hexagonal Rb5AgSe3 (rubidium silver selenide) [P-62m, No. 189] was studied in PET-OMat-S (machine-learned potential), where its C11 equals 21.01 GPa, its C12 equals 18.23 GPa, its C13 equals 0.50 GPa, its C33 equals 18.43 GPa and its C44 equals -1.70 GPa. trigonal InNaB2C2 [P-3m1, No. 164] was studied in PET-OMat-S (machine-learned potential), where its C11 equals 441.0 GPa, its C12 equals 122.9 GPa, its C13 equals 21.90 GPa, its C33 equals 134.8 GPa and its C44 equals -47.45 GPa.